Formula, Symmetry, Case, Functional, Remark, Result
cubic F6LiNRb2, Fm-3m, -, PET-MAD-S 1.6 (machine-learned potential), without LO-TO splitting, top zone-centre optical mode 483 cm⁻¹
cubic Ba2MnNbO6, Fm-3m, ferromagnetic (111) sheets with alternating magnetization, rMGGAC, -, D(E) averaged from about 0.4 eV below to about 0.4 eV above EF 0.261 states/eV per atom; largest atomic spin magnetic moment 3.770 μB
trigonal AlF6NiTl, P312, -, HSE, -, calculated energy gap 5.8 eV
trigonal Al6AsNP4, P3m1, -, M06-SX, -, onset energy of strong light absorption (abs. coeff. 10/μm) 4.122 eV; optical reflectivity at a wavelength of 589 nm 23.24 %; 589 nm refractive index 2.861; extinction coefficient at 589 nm 0.047; 193 nm refractive index 2.152; extinction coefficient at 193 nm 2.981
CSe2, R-3c, at 1 GPa, LC-ωPBE, -, calculated energy gap 7.6 eV
rhombohedral Nb7Ni, R-3m, -, r²SCAN, -, cell volume per atom 17 Å³ per atom
SrHfTeO6, P312, -, SevenNet-l3i5 (machine-learned potential), -, polycrystalline shear modulus in the Voigt-Reuss-Hill approximation 40.74 GPa; modulus of elasticity (Hill average) 105.5 GPa; elastic stiffness coefficient c11 201.2 GPa; elastic stiffness coefficient c12 100.8 GPa; elastic stiffness coefficient c13 43.92 GPa; elastic stiffness coefficient c33 87.06 GPa
tetragonal AuO2Rb5Se, P4/mmm, -, r²SCAN, doubtful, harmonic mean of the directional hole effective masses 2.189 m_e